When the reaction O-H* + MoO2Cl2 → O-MoO2Cl* + HCl on (001)-oriented monoclinic HfO2 with an aminated surface of 3.8 NH2 bridges and 3.8 OH bridges per nm² (1.06 nm² surface unit cell) is calculated with r2SCAN+rVV10 (remark: this method missed its lab check on barriers; a lower path may exist; the products lie above the transition state; the saddle may be that of another motion; the slab has a lower form), the ETS − EIS, with the adsorbed state as initial state (IS) is 1.20 eV and the ΔE‡ relative to the separated reactants is -0.72 eV.

When the reaction Ru(tmm)(CO)3 → Ru(tmm)(CO)2* + CO (Ru(tmm)(CO)3 = tricarbonyl(trimethylenemethane)ruthenium) at a full inhibitor layer of (tert-butyl)(dimethylamino)dimethylsilane (bound by SiMe2(tBu)(NMe2) + H* → SiC6H15* + C2H7N; 0.7 per nm²) on SiOCH model surface of methylated a-SiO2 (2.8 Si-CH3/nm², 1.4 OH/nm²) (1.45 nm² supercell, gas pressure 10 Pa) is calculated with transition-state theory on r2SCAN+rVV10 (remark: not checked against measurements; a spectator ligand has slipped on or left its metal; from a constrained structure, not a true saddle; one patch of a glass that a learned potential made; the constraint may raise the top; the slab may have a lower form; the true top may be higher; with estimated vibrations), the Arrhenius activation energy of the reaction from the adsorbed state at 250 °C is 2.38 eV, the log10 of the prefactor of the reaction from the adsorbed state in s⁻¹ at 250 °C is 13.1, the log10 k_fwd (k_fwd in s⁻¹, adsorbed reactant) at 250 °C is -9.9 and the log10 of the probability of reaction per gas-surface collision at 250 °C is -23.0.

When the reaction [C2H5S]* + Mo(CO)6 → [C2H5S]Mo(CO)5* + CO at a full inhibitor layer of ethanethiol (bound by EtSH → C2H5S* + ½ H2; 5.0 per nm²), less one molecule per cell, on clean TiN(100) (1.78 nm² surface unit cell) is calculated with r2SCAN+rVV10, the Bader charge of the reacting S atom at the transition state is -0.54 e, the Bader charge of the reacting Mo atom at the transition state is 1.44 e and the Bader charge of the reacting C atom at the transition state is 1.09 e.

We ran transition-state theory on rev-vdW-DF2//r2SCAN+rVV10 on the reaction [C4H9S]* + WF6 → F* + [C4H9S]WF5* at a full inhibitor layer of butanethiol (bound by BuSH → C4H9S* + ½ H2; 6.1 per nm²), less one molecule per cell, on W(110) (clean surface) (1.48 nm² supercell, gas pressure 10 Pa) (remark: not checked against measurements; from a constrained structure, not a true saddle; the reference layer relaxed to a lower form; with estimated vibrations) and found that its log10 k_fwd (k_fwd in s⁻¹, adsorbed reactant) at 400 °C is 7.7.